Calculated properties

| crystal | space group | case | theory | cleavage energy Ecl [J/m²] |
|---|---|---|---|---|
| BiSbSe3 | R3m | atomically thin sheet, layer number N = 1 | SevenNet-l3i5+D3(BJ) (machine-learned potential) | 0.41 |
| ZnMg2Cl6 | C2/m | atomically thin sheet, layer number N = 1 | PBE+D3(BJ) | 0.20 |
| GaInSe2 | R3m | atomically thin sheet, number of layers: 2 | PBE+D3(BJ) | 0.32 |
| bulk Janus 3R-MoSSe | - | atomically thin sheet, number of layers: 3 | rev-vdW-DF2 | 0.53 |
| ZnGeBr6 | R3 | atomically thin sheet, number of layers: 2 | PET-MAD-S 1.6+D3(BJ) (machine-learned potential) | 0.22 |
| GeSSe | P3m1 | atomically thin sheet, layer number N = 1 | r²SCAN+D3(BJ) | 0.32 |
| 1T-VS2 | P-3m1 | sheet, 4 layers | r²SCAN+D3(BJ) | 0.53 |
| VOCl | Pmmn | sheet, 1 layer | PBE+D3(BJ) | 0.26 |